AsBiN₂Sr₆ (Fm3̄m, #225), lattice parameters set to Sr₆N₂BiSb values
functional: DFT (PBE)
bulk modulus K: 41 GPa

YPd3 (Pm-3m), on the lattice of YAl3
functional: r2SCAN meta-GGA
bulk modulus K: 80 GPa

Sn7Si (P3m1)
functional: DFT (PBE)
bulk modulus K: 39 GPa

ordered Cd₀.₅Hg₀.₅S (P3m1, #156)
functional: PET-OMat-S+D3(BJ) (machine-learned potential)
bulk modulus K: 57 GPa

CdPb₅Se₆ (C2/m, #12)
functional: GFN1-xTB (tight binding)
bulk modulus K: 46 GPa

HfO₆Sr₂Ti (Amm2, #38)
functional: SevenNet-l3i5 (machine-learned potential)
bulk modulus K: 136 GPa

Pb3HfTi2O9 (Cm)
functional: DFT-LDA
bulk modulus K: 127 GPa

ordered Zr₀.₅Ti₀.₅Si (Pmmm, #47)
functional: DFT (PBEsol)
bulk modulus K: 134 GPa

ordered Ba₀.₂₅Ca₀.₇₅O (C2/m, #12)
functional: rigid-ion Morse (force field)
bulk modulus K: 93 GPa

C₂GePb₃ (P3m1, #156)
functional: PET-OMAD-S (machine-learned potential)
bulk modulus K: 63 GPa

GaN (P6₃/mmc, #194)
functional: AM05
bulk modulus K: 160 GPa
experiment: GaN (wurtzite, P63mc): bulk modulus 210 GPa (300 K, adiabatic, from the measured elastic constants)

ordered SrBr₀.₅I₁.₅ (P3m1, #156)
functional: SevenNet-l3i5+D3(BJ) (machine-learned potential)
bulk modulus K: 12 GPa

FeMnPt₂ (Pmmm, #47)
functional: MACE-MPA-0 (machine-learned potential)
remark: not the ground state
bulk modulus K: 193 GPa

Cd₄Mn₂Se₃Te₃ (Pm, #6)
functional: PET-OMat-S+D3(BJ) (machine-learned potential)
bulk modulus K: 44 GPa

half-Heusler FeSbTa
functional: r2SCAN meta-GGA
bulk modulus K: 190 GPa

Al₃InMg₂O₈ (R3̄m, #166)
functional: SevenNet-l3i5 (machine-learned potential)
bulk modulus K: 166 GPa